Calculations on an unsupported 6-cation-layer ZrO2 (-111) slab cleaved from the monoclinic P21/c phase (2×1 supercell, non-passivated, 2 Y_Zr and 1 V_O in each 89 Å² cell, dopants placed in the outermost cation layer) with r2SCAN on r2SCAN+rVV10 geometries (remark: not checked against measurements) yield a solution energy (taking up bixbyite Y2O3 and giving off monoclinic ZrO2) of -0.340 eV per Y and a change on doping in the vacuum-level step (face near the dopants minus far face) of -0.49 eV. With r2SCAN on r2SCAN+rVV10 geometries, we obtain for an unsupported 6-cation-layer (111) slab cleaved from ferroelectric o-Hf0.5Zr0.5O2 (Pca21) (polar axis c, Hf and Zr in alternate planes, with 1 × (OH⁻ added on the positive face and H⁺ added on the negative face), doped with 2 Y for Hf and 1 O vacancy per 45 Å² cell, dopants in the outermost cation layer at the polarization's negative face) (remark: not checked against measurements; includes a lasting rearrangement of the host) a solution energy (taking up bixbyite Y2O3 and giving off monoclinic HfO2) of -0.455 eV per Y. With PBEsol on r2SCAN+rVV10 geometries, we obtain for an isolated AlN(0001) slab of 7 cation planes built from the P6_3mc wurtzite phase (2×2 supercell, 3 × (OH⁻ on the +P face, H⁺ on the −P face), 1 Y_Al per 33 Å² cell in the outermost +P cation layer) (remark: not checked against measurements; includes a lasting rearrangement of the host) a solution energy (taking up rock-salt YN and giving off wurtzite AlN) of -0.870 eV per Y. With r2SCAN on r2SCAN+rVV10 geometries, we obtain for a free-standing (100) film of 6 cation layers cut from polar orthorhombic (Pca21) HfO2 (polar axis c, 1×2 cell, bare, doped with 1 Y for Hf and 1 interstitial H per 51 Å² cell, dopants in the second cation layer) (remark: not checked against measurements; includes a move of the H to the surface) a solution energy (taking up bixbyite Y2O3 and H2O and giving off monoclinic HfO2) of -0.745 eV per Y and a change on doping in the vacuum-level step (face near the dopants minus far face) of -1.57 eV. Calculations on a free-standing (110) film of 6 cation layers cut from rutile (P42/mnm) GeO2 (2×1 cell, bare, doped with 2 Y for Ge and 1 O vacancy per 36 Å² cell, dopants in the second cation layer) with one-shot HSE06 on r2SCAN+rVV10 orbitals and geometries (remark: not checked against measurements) yield a solution energy (taking up bixbyite Y2O3 and giving off rutile GeO2) of 1.131 eV per Y. Calculations on a free-standing (0001) film of 7 cation layers cut from wurtzite (P63mc) GaN (2×2 cell, with 3 × (OH⁻ added on the positive face and H⁺ added on the negative face), doped with 1 Y for Ga per 35 Å² cell, dopants in the outermost cation layer at the polarization's positive face) with r2SCAN on r2SCAN+rVV10 geometries (remark: not checked against measurements) yield a solution energy (taking up rock-salt YN and giving off wurtzite GaN) of -1.565 eV per Y.